## aqueous cleavage of the Si-Si bond of SiH-Si at a corner of a ten-atom cage cut from silicon and capped with H, as on a (111) face (a cluster model of silicon) by F⁻, associative pathway, 3 additional explicit waters, etchant concentration 1 mol/L
PBE0-D3(BJ)/SMD//B3LYP-D4 results
remark: this method missed its lab check; the change with temperature is unreliable
log10 of the Eyring rate per bond in s⁻¹ (80 °C, 1 mol/L of etchant): -6.0